Calculated properties

[RPBE//r²SCAN+rVV10] amorphous Si3N4 with F and NH surface densities of 4.3 and 4.3 nm⁻², respectively, etch step (*N)2(*NH)SiF + F2(g) → (*N)2SiF2···*NHF (F2 adding across the Si-N back bond (to *NH)), at the Si that starts bonded to F at 1.59, N at 1.69, N at 1.80 and N at 1.84 Å, 1.16 nm² cell (remark: not checked against measurements; its edge-sharing tetrahedra may be unusually reactive; one patch of a glass that a learned potential made; one site of one small amorphous model; other bonds change too; the surface is metastable, as it has a lower form): E(product) − E(separated reactants) = -4.57 eV
[r²SCAN+rVV10//rev-vdW-DF2] *CH3CHC → *CH2CHC + *H over Rh(100) (remark: not checked against measurements): surface reaction energy ΔE, each adsorbate in its own cell = -0.16 eV
[optB88-vdW//rev-vdW-DF2] the reaction Al(N(CH3)2)2(EtCp)* → Al(N(CH3)2)2* + (EtCp)* on Al-terminated Ni2Al3(10-11) (remark: this method puts whole depositions too far uphill; an adsorbate's ring lies on the surface, and has nearly left its metal): surface reaction energy ΔE, each adsorbate in its own cell = -0.38 eV
[rev-vdW-DF2//r²SCAN+rVV10] bare cubic TaN(100), distorted, reaction Hf(NMe2)3* → Hf(NMe2)2* + NMe2* (further dissociation; following Hf(NMe2)4 → Hf(NMe2)3* + NMe2*; the grafted Hf is bonded to one N of the surface), 1.54 nm² cell (remark: not checked against measurements; its electronic state is in doubt; the ideal slab's distortion is peculiar to this cell): reaction energy (negative = exothermic) = 0.98 eV, E_rxn to the product, at the best site located = 0.67 eV
[rev-vdW-DF2] Mo(N(CH3)2)2* → Mo(N(CH3)2)* + N(CH3)2* on Si-terminated Mo5Si3(110) (remark: this method puts whole depositions too far uphill): surface reaction energy ΔE, each adsorbate in its own cell = -0.45 eV
[rev-vdW-DF2] breakdown of Co(PF3)3 already adsorbed on cobalt (0001) into Co(PF3)2* and PF3* (remark: this method puts whole depositions too far uphill; a bond is so stretched that an adsorbate may be little more than its pieces; a ligand is bound by another atom than usual): surface reaction energy ΔE, each adsorbate in its own cell = -0.19 eV
[r²SCAN+rVV10] GeSe2 (amorphous), reaction Ge-Se + HCl → Ge-Cl + H-Se of one molecule with one Ge-Se bond, mean over 3 typical bonds (remark: this method missed its lab check on reaction energies; a learned potential made the glass): reaction energy relative to the gas-phase molecule and the pristine glass (negative = exothermic) = 0.35 eV
[rev-vdW-DF2] reaction Cu(P(CH3)3)(Cp)* + O* → Cu(cyclo[CCHCHCHCH])(P(CH3)3)* + OH* on Cu(111) (remark: this method puts whole depositions too far uphill; an adsorbate's ring lies on the surface, and has nearly left its metal): surface reaction energy ΔE, each adsorbate in its own cell = -0.50 eV
[r²SCAN+rVV10//rev-vdW-DF2] the reaction Al(N(CH3)2)2(iPr-amd)* → Al(N(CH3)2)(iPr-amd)* + N(CH3)2* on Al-terminated NiAl(100), iPr-amd: N,N'-diisopropylacetamidinate (remark: this method puts whole depositions too far uphill): surface reaction energy ΔE, each adsorbate in its own cell = -0.54 eV
[rev-vdW-DF2//r²SCAN+rVV10] otherwise H-covered GaN(0001), reaction SiH3* + H* → SiH4(g) (recombinative desorption) at two neighbouring top atoms (Ga-SiH3 and Ga-H), H on three top atoms in four, 1.05 nm² cell (remark: not checked against measurements; the surface rearranged as it relaxed): reaction energy with products at infinite separation = 2.40 eV, ΔE(ads. products), pre-desorption reaction energy = 2.03 eV, E_des of the gaseous product = 0.36 eV
[rev-vdW-DF2//r²SCAN+rVV10] Si0.5Ge0.5(100)-(2×1), with one F on each dimer atom, etch step (*Ge)GeF3 → *GeF + GeF2(g) (GeF2 leaving; once the site has reacted with 2 F2), 1.22 nm² cell (remark: r2SCAN+rVV10 missed its lab check on desorption; one random arrangement of the alloy; other bonds change too): ΔE_rxn (to separated products) = 0.99 eV, desorption energy (E_des) of the gas-phase product = 0.58 eV
[HSE06-D3(BJ)//r²SCAN+rVV10 with a ωB97M-V cluster correction] Ge(110), with one H on each top Ge atom, etch step F2(g) → 2 F (together on the site's own Ge), with the surface's Ge-Ge and Ge-Ge parted, and Ge-Ge formed (the first reaction of F2 near the Ge-H end group's bond of (*Ge)(*GeH)2GeH), 1.36 nm² cell (remark: not checked against measurements): E(product) − E(separated reactants) = -5.00 eV
[rev-vdW-DF2//r²SCAN+rVV10] Si(100)-(2×1) surface with every surface dimer terminated by one F per atom, etch step (*Ge)(*Si)(*SiF)SiF + F(g) → Si-F-Si, with the radical bridging the two atoms whose bond has parted (F• breaking the Si-Si dimer bond; Ge in place of one of the site's Si neighbours), 1.18 nm² cell (remark: not checked against measurements; its electronic state is in doubt): E(product) − E(separated reactants) = -3.98 eV
[optB88-vdW//rev-vdW-DF2] reaction IrCp(CO)2* → IrCp(CO)* + CO* on Ir(100) (remark: this method puts whole depositions too far uphill; an adsorbate's ring lies on the surface, and has nearly left its metal): surface reaction energy ΔE, each adsorbate in its own cell = -0.45 eV
[optB88-vdW//rev-vdW-DF2] *MoNBr + *H → *MoN + *HBr over Mo/N-terminated β-phase Mo2N(001) (remark: this method puts whole depositions too far uphill): surface reaction energy ΔE, each adsorbate in its own cell = 2.57 eV
[r²SCAN on r²SCAN+rVV10 geometries] hydrogenated amorphous silicon carbide (SiC:H) with 42% H (modelled as Si40C44H60), reaction Si-Si + H2S → Si-SH + H-Si of one molecule with one Si-Si bond, at one 2.47 Å bond picked as typical, with the attacked Si bonded to 3 C and 1 Si, and the leaving Si to 3 C and 1 Si at angles of 101°, 110° and 119° to the bond (remark: the same calculation in r2SCAN+rVV10 missed its lab check on reaction energies; the glass is a bond-switching model): reaction energy relative to the gas-phase molecule and the pristine glass (negative = exothermic) = 0.78 eV